DFT results

[DFT (LDA)] TiGeSi in Fdd2, (0 1 0)-oriented surface, 10.8 Å film: mean density of states in a window of roughly ±0.2 eV centred on EF = 0.664 states/eV per atom
[AM05] zinc blende magnesia, (1 1 0)-oriented surface, 6.5 Å film: VBM depth below vacuum = 5.27 eV; vs lab value: MgO (Fm-3m): ionisation energy = 6.7 eV (MIES)
[DFT-PBEsol] TiFe, (110) slab, about 8 Å thick, with Ru for the outermost Fe: mean density of states in a window of roughly ±0.2 eV centred on EF = 0.737 states/eV per atom
[SCAN] WSBr in F4̄3m: computed largest gap near EF = 1.209 eV, computed electronic gap between occupied and empty levels = 1.209 eV
[HSE03] wurtzite zinc(II) sulfide in P6₃mc, neutral S-site vacancy (V_S), under -0.5% of biaxial strain in the (0001) plane, 36-atom cell: computed largest gap near EF = 3.055 eV, computed electronic gap between occupied and empty levels = 3.055 eV; vs lab value: undoped ZnS (2H, P63mc): band gap = 3.91 eV (2 K, gap at Gamma)
[DFT-PBE] Bi2Sb2SeTe5, neutral Se-on-Te antisite (next to 1 Bi and 2 Sb) in a sheet, 20-atom cell (remark: doubtful): VBM depth below vacuum = 5.29 eV
[DFT-PBE] Sn3SeTe2 in P-3m1, (11-20) surface, 6.7 Å film: computed bandgap = 0.00 eV
[DFT-PBE] titania in Pnma, (0 1 0)-oriented surface, 3.8 Å film: electron affinity χ = 4.23 eV; vs lab value: TiO2 (rutile, P42/mnm): electron affinity = 4 eV (single crystal, vacuum-reduced n-type, derived using Au work function 4.9 eV, Au Schottky barrier height)
[RPBE] TaSi₃C₄ in P3m1: mean density of states in a window of roughly ±0.4 eV centred on EF = 0.223 states/eV per atom
[PBE+D4] In3GaSe4 in Cm, sheet, 2 layers (remark: doubtful): VBM depth below vacuum = 5.57 eV
[DFT-PBEsol] HfTiGe₂Si₂ in F222, substitutional Sc on the Ti site (Sc_Ti), 25% Sc: lattice constant a = 5.014 angstrom, cell parameter along the b axis = 8.576 angstrom, lattice parameter c = 8.895 angstrom, average bond length at the dopant site (10 nearest neighbors) = 2.836 angstrom, lattice volume change on a per-atom basis = 1.608 %
[DFT (r2SCAN)] Zr₅CN₄ in C2/m, (1 0 0)-oriented surface, 4.7 Å film: computed bandgap = 0.00 eV